HSE predicts that monoclinic RbMnICl2 (space group P21/m) has a calculated band gap of 5.14 eV.

r2SCAN+rVV10 predicts that monoclinic Rb3NpSe4 (space group P2/c) has a hole mass (along c) of 1.8 m_e.

r²SCAN gives orthorhombic Nb4GaC2 (space group Cmcm) a formation energy of -0.59 eV per atom.

r2SCAN+U+rVV10 predicts that tetragonal Rb2FeCl4 (space group I4/mmm) has a mean Bader charge (Rb) of 0.87 e, a mean Bader charge (Fe) of 1.37 e and a mean Bader charge (Cl) of -0.78 e.

r²SCAN predicts that orthorhombic Zr6ZnIn5 (space group Cmmm) has a mean Bader charge (Zr) of 0.89 e, a mean Bader charge (Zn) of -0.80 e and a mean Bader charge (In) of -0.91 e.

r²SCAN predicts that orthorhombic BaAg2InSn (space group Imm2) has a permittivity at 633 nm (ε1) of 9.7 and a permittivity at 633 nm (ε2) of 19.

r²SCAN gives monoclinic KCrP2O5S2 (space group C2) an electron density of states mass of 2.6 m_e, an effective density of conduction states at 300 K of 1e+20 per cm³, a distance to the next conduction band of its spin of 0.61 eV, a distance to the conduction bottom of the other spin of 0.97 eV, a hole mass of 4.6 m_e and a hole density of states mass of 5.7 m_e.

r²SCAN predicts that rhombohedral Sc4Pd2AuGa (space group R-3m) has a width of hyperbolic range of 0.00 eV and a mean interband ε2 from 800 to 2500 nm of 26.

r2SCAN+U gives triclinic LiNpO2(AsO4) (space group P-1) a net magnetic moment of 0.11 μB per atom.

r²SCAN predicts that Ti2Co3Ni (space group R-3m) has a permittivity at 633 nm (ε1) of -5.9 and a permittivity at 633 nm (ε2) of 24.

r2SCAN shifted to the HSE06 gap gives orthorhombic KCaF3 (space group Pnma) an onset of direct absorption at 1 per μm of 9.02 eV, a calculated onset above band gap of 0.05 eV, an onset of direct absorption at 10 per μm of 9.71 eV, a direct absorption at 589 nm of 0.00 per μm and an efficiency of an ideal solar cell 0.5 μm thick by direct absorption of 0.0 %.

r2SCAN+rVV10 shifted to the HSE06 gap predicts that orthorhombic CsH2F (space group Pmmn) has a refractive index at long wavelengths of 1.47, an electronic permittivity of 2.16, a refractive index at 589 nm of 1.48, a birefringence at long wavelengths of 0.029, a birefringence at 589 nm of 0.030 and a Abbe number of 72.